Simulation summary

When PdGa3Sn (P21/m) is calculated with HSEsol, the computed band gap is 0.00 eV.

When monoclinic magnesium ferrite (P2/m) is calculated with r2SCAN, the highest spin magnetic moment among all atomic sites is 3.652 μB. In experiments on MgFe2O4 (spinel, Fd-3m), the ordered moment is 3.89 μB (for Fe, Fe3+ on tetrahedral A site, 14 mol% Mg on A sites, neutron diffraction).

We ran SCAN+rVV10 on triclinic Li4H16As3PC4O12 (P1) (remark: doubtful: it includes the strain energy of another functional's geometry) and found that its formation enthalpy is -1.13 eV per atom.

We ran PBEsol on the (001) surface plane of monoclinic IrSb2 (P2_1/c) (9.1 Å thick film) and found that its work function is 4.62 eV.

When a neutral Ta vacancy (VTa) (site 1 of 3) in trigonal Ta3W3C2N4 (P3m1) (48 atoms/cell) is calculated with PBEsol, the DOS within ~0.4 eV of EF is 0.223 states/eV per atom.

We ran r2SCAN+rVV10 on Ta incorporated on the Se sublattice (TaSe) in β-indium monoselenide (P6_3/mmc) (substituted fraction x = 1/16) and found that its substitution energy is 5.40 eV.

When Mn4FeNi3Ge4 (Imm2) is calculated with PBEsol, the magnetization M is 0.90 μB per atom.

When Au substituting for Ni in Ra2IrNiO6 (Fm-3m) (1 in 4) is calculated with mBEEF (remark: doubtful: it includes the strain energy of another functional's geometry), the substitution energy is 3.78 eV.

When Ba3AlInO6 (Cmcm) is calculated with LDA (remark: doubtful: it includes the strain energy of another functional's geometry), the ΔE_mix vs. I4/mmm Ba3In2O6 and I4/mmm Ba3Al2O6 is -14.52 meV atom⁻¹.

We ran N12-SX on an ultrathin sheet of rhombohedral ZrBrCl (R3m) (4 monolayers) and found that its computed lowest direct bandgap is 0.943 eV.

When neutral interstitial H (H_{i}) in trigonal CaFeTeO6 (P312) (27-atom cell, μi = μi(pure element)) is calculated with r2SCAN, the defect formation energy is 1.70 eV.

We ran r2SCAN+SOC on orthorhombic ordered Zr0.5Hf0.5Pd (Cmmm) and found that its V/N is 18.4 Å³ per atom.

We ran optPBE-vdW on Al substituting for Ti in α-Ti (P63/mmc) (1 in 36) and found that its substitution energy is -0.93 eV.

We ran r2SCAN on a neutral W vacancy (site 3 of 3) in VWN2 (P3m1) (48-atom cell) and found that its average displacement of first-nearest-neighbor atoms away from the defect site is 0.036 Å and its maximum host-atom displacement is 0.120 Å.

When In3Al2AsSb4 (I-4m2) is calculated with PET-MAD-S 1.6 (machine-learned potential), the lowest optical phonon frequency at Γ (imaginary shown as negative) is 37.25 cm^-1.

We ran r2SCAN on the (11-20) surface of CaHSBr (P63mc) (10.8 Å film) and found that its CBM depth below vacuum is 1.77 eV.

We ran HISS on the (10-11) surface plane of rhombohedral La4ZnAl2 (R-3m) (13.4 Å thick film) (remark: doubtful: it includes the strain energy of another functional's geometry) and found that its surface energy per unit area is 0.98 J/m2.

We ran MS-B86bl on Tl incorporated on the Al sublattice (TlAl) (12-fold site) in monoclinic Au7Al5 (C2/m) (substituted fraction x = 1/15) (remark: doubtful: it includes the strain energy of another functional's geometry) and found that its substitution energy is 1.86 eV.

When C incorporated on the N sublattice (CN) (site 1 of 4) in tetragonal ZrTi6N7 (I4/mmm) (dopant: C, 7.14%) is calculated with BEEF-vdW, the DOS within ~0.4 eV of EF is 0.433 states/eV per atom.

When Pb incorporated on the Nb sublattice (PbNb) (5-fold site) in tetragonal BaNb4O6 (P4/mmm) (substituted fraction x = 1/16) is calculated with HSE06, the substitution energy is 5.39 eV.

We ran HSE06 on orthorhombic TaMo4N5 (Amm2) and found that its DOS within ~0.4 eV of EF is 0.415 states/eV per atom.

When the (0001) surface of Ir2Pt (P-3m1) (20.0 Å film) is calculated with r2SCAN+SOC, the DOS within ~0.2 eV of EF is 1.222 states/eV per atom.

We ran r2SCAN on the (001) surface plane of monoclinic CsGaSe2 (C2/c) (11.3 Å thick film) and found that its surface energy per unit area is 0.35 J/m2.

We ran PET-OMAD-S (machine-learned potential) on tetragonal AgCd2GaS4 (I-42m) and found that its formation enthalpy is -0.58 eV per atom.

When Ga incorporated on the Si sublattice (GaSi) in orthorhombic La5Si2Sb (Fmmm) (substituted fraction x = 1/8) is calculated with r2SCAN (remark: doubtful: it includes the strain energy of another functional's geometry), the substitution energy is 0.29 eV.

When the (001) surface plane of YAP (yttrium orthoaluminate) (7.7 Å thick film) is calculated with HSE12, the computed band gap is 5.43 eV.

We ran r2SCAN on Ir incorporated on the Ga sublattice (IrGa) in rhombohedral IGZO (R3m) (substituted fraction x = 1/4) and found that its net magnetic moment of the simulation cell (spin only) is 2 μB.

When a (111) film of EuPd3 (about 7 Å thick, with Sc for the outermost Eu) is calculated with r2SCAN, the DOS within ~0.2 eV of EF is 0.959 states/eV per atom, the DOS spin polarization near EF is 54.23 % and the highest spin magnetic moment among all atomic sites is 6.497 μB.

When an ultrathin sheet of monoclinic PtSnNb2S8 (Pm) (2 monolayers) is calculated with optB88-vdW, the DOS within ~0.2 eV of EF is 0.344 states/eV per atom.

We ran PBEsol on B incorporated on the C sublattice (BC) (site 3 of 3) in rhombohedral Ti4TaAl2C3 (R3m) (substituted fraction x = 1/12) and found that its substitution energy is 1.49 eV.

We ran v2-sregTM on Pb incorporated on the Sb sublattice (PbSb) in hexagonal Ti5CuSb3 (P6_3/mcm) (substituted fraction x = 1/12) and found that its DOS within ~0.4 eV of EF is 0.752 states/eV per atom.

When TiMoAlC (P63mc) is calculated with r2SCAN, the formation enthalpy is -0.59 eV per atom.